According to LC-ωPBE, Ca3N2 (calcium nitride) [P6_3/mmc] has a theoretical band gap of 6.47 eV. Measurements on Ca3N2 (α, anti-bixbyite, Ia-3) find a band gap of 1.55 eV.